Computed values

DD-r²SCAN predicts that Bi on Si's site next to Se on Si's site in diamond cubic Si in Fd-3m (in its lowest form at each charge) has a (+/0) CTL above the VBM of 0.90 eV, a dε(+1/0)/dP, referenced to the VBM of -5 meV/GPa and a linear pressure coefficient of E<sub>CBM</sub> − ε(+1/0) of -12 meV/GPa.
DD-r²SCAN predicts that an Y substitutional on Hf complexed with a S substitutional on O in monoclinic HfO<sub>2</sub> (most stable configuration of each charge state) (remark: not checked against measurements) has a (3+/+) CTL above the VBM of 2.08 eV, a dε(+3/+1)/dP, referenced to the VBM of 0 meV/GPa and a linear pressure coefficient of E<sub>CBM</sub> − ε(+3/+1) of 8 meV/GPa.